First-principles data

* Nb₇Sn (I4/mmm), biaxially strained by +2.4% in the (110) plane, cell otherwise fixed: r2SCAN mean nearest-neighbour distance 2.883 angstrom, shortest Nb nearest-neighbour distance 2.846 angstrom, longest Nb bond length in the first coordination shell 3.657 angstrom
* HfNb₃C₂P₂ (P3m1): MACE-MPA-0 (machine-learned potential) wavenumber of the lowest-lying optical phonon at the Brillouin zone centre (negative if imaginary) 91.38 cm⁻¹
* C₆H₄Br₂S (P2₁/c), at a pressure of 1 GPa: LDA hole effective mass (harmonic mean over directions) 2.013 m0
* BaNbS₃ (Pm-3m): HSE06 calculated Eg 0.00 eV
* YbAsO₄ (I4₁/amd), [001] axis strained uniaxially by -1.5%: PBEsol conduction-band effective mass 0.42 m0
* Li₅CoSeO₂ (P4/mmm): HSE06 (remark: doubtful: it includes the strain energy of another functional's geometry) E_form -1.56 eV per atom
* CoAl₆Ge₂ (P-6): PBEsol E_form -0.10 eV per atom
* Na₂InBiI₆ (R3), ε_biax = -1% in the (0001) plane: r2SCAN calculated Eg^dir 1.760 eV
* WCr₄Al (F-43m): revTPSS E_form -0.02 eV per atom
* Ti₂MoN₃ (Immm): r2SCAN E_form -1.42 eV per atom
* AgCuIn₂S₄ (Ama2): MACE-MPA-0 (machine-learned potential) E_form -0.44 eV per atom
* ordered In₀.₂Ga₀.₈P₀.₆Sb₀.₄ (Imm2): HSE06 calculated Eg 0.76 eV
* NiCu₂Sn₄ (C2/m): r2SCAN electronic DOS in a window of about ±0.2 eV centered on the Fermi energy 0.322 states/eV per atom, shear modulus (VRH average) 41.80 GPa, Young's modulus E in the Hill approximation 108.6 GPa, ν_VRH 0.299, longitudinal acoustic velocity (polycrystalline average) 4.195 km s⁻¹, vt (polycrystal) 2.247 km s⁻¹
* Ni5Ir (P4/mmm): PBEsol+DMFT maximum dynamically screened moment of a d shell in the paramagnetic state 0.352 μB, maximum instantaneous local moment of a d shell 1.053 μB, quasiparticle mass enhancement factor m*/mb 2.118
* WAs (Cmcm): SCAN electronic DOS in a window of about ±0.4 eV centered on the Fermi energy 0.521 states/eV per atom
* ordered Sn₀.₅Ge₀.₅TlP₂ (Fmm2): PBEsol electronic DOS in a window of about ±0.2 eV centered on the Fermi energy 0.197 states/eV per atom